Calculated properties

Ba2Se3 (Cmc21) was studied in HSE06, where its calculated band gap equals 2.10 eV.
YLiCs2F6 (Fm-3m) was studied in HSE06, where its calculated band gap equals 9.65 eV.
Within HSE06, Au2CuF8 (P-1) is found to have a calculated band gap of 3.58 eV.
Zn2Ag2MgBa (P-3m1) was studied in r2SCAN, where its calculated band gap equals 0.00 eV.